With PET-OMAD-S (machine-learned potential), we obtain for trigonal ordered Hf1.5Zr0.5BiAs (P3m1) a bulk modulus of 108 GPa.